According to rev-vdW-DF2//r2SCAN+rVV10, AlCl3 on clean β-Si3N4(0001) (intact molecule, surface coverage 0.67 nm^-2) (remark: not checked against measurements; counts from the monomer, though the vapour can be largely dimers; the surface is metastable, as it has a lower form; at best metastable, as a reacted form is lower in r2SCAN+rVV10) has a ΔE_ads (negative means binding) of -3.83 eV. According to r2SCAN+rVV10//rev-vdW-DF2, CoH(PF3)4* on Co/Si-terminated CoSi(100) (remark: the same calculation in rev-vdW-DF2 missed its lab check; the slab's lower magnetic state isn't used) has a binding energy to the surface (negative if bound) of -0.84 eV and a formation energy (reference phases: Co(s), HF(g), PH3(g), H2(g)) of -9.27 eV. At the r2SCAN+rVV10//rev-vdW-DF2 level, atomic Cl adsorbed on Ni/Si-terminated NiSi(111) precovered with 1.9 acac per nm² (1.54 nm² cell, acac: acetylacetonate) (remark: the same calculation in rev-vdW-DF2 missed its lab check on clean surfaces) shows a binding energy to the surface (negative if bound) of -3.98 eV. According to RPBE-D3//r2SCAN+rVV10, atomic O adsorbed on fluorinated anatase TiO2(001), with 4.7 terminal F per nm² (coverage 0.78 per nm²) (remark: not checked against measurements; the real surface's reconstruction is left out) has a ΔE_ads (negative means binding) of -1.86 eV and an E(adsorbate/surface) − E(surface) − ½E(O2) of 1.04 eV. At the RPBE//rev-vdW-DF2 level, 1,3-CHD/Mo(321) (chd: 1,3-cyclohexadiene) (remark: the same calculation in rev-vdW-DF2 missed its lab check) shows a binding energy to the surface (negative if bound) of -1.69 eV and a formation energy referenced to gas-phase CH4 and H2 of 5.58 eV. At the r2SCAN+rVV10 level, XeF2 on Si(100)-(2×1) with each dimer atom capped by a single F (intact molecule, surface coverage 0.85 nm^-2) (remark: not checked against measurements; at best metastable, as a reacted form is lower in r2SCAN+rVV10) shows a ΔE_ads (negative means binding) of -0.66 eV. At the ωB97M-V//r2SCAN+rVV10 level, atomic O adsorbed on a free monolayer of MoS2, with one top S in 16 missing (coverage of 0.72 nm⁻²) (remark: not checked against measurements) shows a ΔE_ads (negative means binding) of -7.15 eV and an E(adsorbate/surface) − E(surface) − ½E(O2) of -4.47 eV. At the optB88-vdW//rev-vdW-DF2 level, CH2CHCCH adsorbed on the Ir(211) surface (remark: the same calculation in rev-vdW-DF2 missed its lab check) shows a binding energy to the surface (negative if bound) of -3.96 eV and a formation energy referenced to gas-phase CH4 and H2 of 2.83 eV. According to r2SCAN+rVV10, TiCl4 adsorbed on hydroxylated β-Ga2O3(010), with 5.8 terminal OH and 5.8 bridging OH per nm² (coverage 0.73 per nm², intact) (remark: not checked against measurements) has a ΔE_ads (negative means binding) of -1.85 eV. According to RPBE//rev-vdW-DF2, surface-bound Al(CH3)ClI on aluminum-terminated Al3Ti(110) (remark: the same calculation in rev-vdW-DF2 missed its lab check; some starts fell apart, so it may be short-lived) has a binding energy to the surface (negative if bound) of -0.99 eV and an energy of formation from Al(s), CH4(g), HCl(g), HI(g) and H2(g) of -2.32 eV. At the RPBE-D3//r2SCAN+rVV10 level, AlMe3 adsorbed on bare α-quartz SiO2(0001), closed by siloxane bridges (intact molecule, surface coverage 0.70 nm^-2) (remark: not checked against measurements; counts from the monomer, though the vapour can be largely dimers) shows a ΔE_ads (negative means binding) of -0.45 eV. According to optB88-vdW//rev-vdW-DF2, Cu(acac)2 adsorbed on Al-terminated θ-CuAl2(001) precovered with 5.5 CH3 per nm² (1.83 nm² cell, acac: acetylacetonate) (remark: the same calculation in rev-vdW-DF2 missed its lab check on clean surfaces; a bond is so stretched that an adsorbate may be little more than its pieces; the layer rearranges into a higher form than its reference, and a lower one may exist) has a binding energy to the surface (negative if bound) of -3.71 eV. According to optB88-vdW//rev-vdW-DF2, a CH3OH surface species on ScSi(010) with Sc and Si in the topmost layer (axis lengths c < a < b) (remark: the same calculation in rev-vdW-DF2 missed its lab check; the program warned about an electronic state) has a binding energy to the surface (negative if bound) of -1.00 eV and a reaction energy to form it from the gases CH4, H2O and H2 of 0.15 eV. At the rev-vdW-DF2//r2SCAN+rVV10 level, CF4 adsorption on clean P4_2/mnm SnO2(110) (intact molecule, surface coverage 0.78 nm^-2) (remark: not checked against measurements; depends on the slab's thickness) shows a ΔE_ads (negative means binding) of -0.28 eV. According to RPBE-D3//r2SCAN+rVV10, AlMe2(OiPr) adsorbed on fluorinated monoclinic HfO2(-111), with 18.3 F per nm² (intact molecule, surface coverage 0.76 nm^-2) (remark: not checked against measurements; counts from the monomer, though the vapour can be largely dimers; the surface is metastable, as it has a lower form; a bond of the surface opens) has a ΔE_ads (negative means binding) of -2.46 eV. At the RPBE//rev-vdW-DF2 level, WO2Cl adsorbed on the W(110) surface (remark: the same calculation in rev-vdW-DF2 missed its lab check) shows a binding energy to the surface (negative if bound) of -3.93 eV and a formation energy (reference phases: W(s), HCl(g), H2O(g), H2(g)) of -2.61 eV.